First-principles data

compound & symmetry & system & functional & remark & result \\
\hline
tetragonal ordered Mg0.5Zn0.5Hf & P4mm & - & r²SCAN & doubtful: two programs disagree under PBEsol & (ρλ)_c 15.41 10⁻¹⁶ Ω m² \\
tetragonal Ag1 Si3 Sr1 & I4mm & +1.2% biaxial strain in the (110) plane & r²SCAN & - & average DOS within approximately ±0.2 eV of the Fermi level 0.217 states/eV per atom; strain-induced change in total energy 1.989 meV/atom; mean in-plane stress σ_∥ (positive = tensile) 1.377 GPa \\
tetragonal Fe2 Ge1 Si1 Y1 & I4mm & - & PBEsol+DMFT & - & maximum PM-phase persistent d-shell moment 0.443 μB; max. instantaneous d moment 1.754 μB; QP mass enhancement 1.507 \\
monoclinic ordered ZnS0.25Se0.25Te0.5 & Cm & -1.5% uniaxial strain along [010] & PBEsol & - & lowest ω_opt(Γ) (< 0 if imaginary) 45.75 cm^-1 \\
tetragonal Ni5 Pd1 Ti2 & I4/mmm & - & LDA & doubtful: it includes the strain energy of another functional's geometry & energy of mixing ΔE_mix (reference states: TiNi3 and TiPd3, both in space group Pm-3m) 34.31 meV/atom \\
tetragonal Ag4 S4 Ti1 & I-42m & - & PBEsol & - & harmonic mean of the directional hole effective masses 1.193 m_0; shear modulus (VRH average) 14.66 GPa; Young's modulus E in the Hill approximation 40.51 GPa; C11 100.1 GPa; C12 54.00 GPa; C13 45.29 GPa \\
tetragonal As1 O5 Ta1 & P4/n & - & PBEsol & doubtful: two programs disagree under PBEsol & birefringence (n_e − n_o) 0.051 \\
tetragonal Ca1 Sn4 & I4/mmm & - & PBEsol & - & lowest ω_opt(Γ) (< 0 if imaginary) 36.49 cm^-1 \\
tetragonal Cs1 K1 Se1 & P42/mmc & on the lattice of CsRbSe & HSE06 & without LO-TO splitting & highest phonon wavenumber at q = 0 (without LO–TO splitting) 109 cm^-1 \\
tetragonal ordered In0.5Al0.5As0.25Sb0.75 & P-4m2 & - & r²SCAN+SOC & - & enthalpy of formation -0.28 eV/atom \\
hexagonal Ge1 In1 Sb1 & P63mc & - & HSE06 & - & lowest ω_opt(Γ) (< 0 if imaginary) 43.67 cm^-1 \\
tetragonal ordered Hf0.5Ti0.5O2 & I41md & +3.6% uniaxial strain along [001], other dimensions held & PBEsol & - & lowest ω_opt(Γ) (< 0 if imaginary) -130.8 cm^-1 \\
tetragonal Pt1 Rh3 & P4/mmm & - & r²SCAN & - & volume 14.1 A^3/atom \\
tetragonal Cu1 Ga1 Zr4 & I422 & - & PET-OMAD-S (machine-learned potential) & - & volume 19.1 A^3/atom \\
trigonal Pt1 S3 Se3 Zr2 & P3m1 & - & HSE06+D3(BJ) & - & volume 21.2 A^3/atom \\
orthorhombic Li1 N1 O1 Ti1 & Pmmn & - & PBEsol & - & calculated direct band gap 1.065 eV \\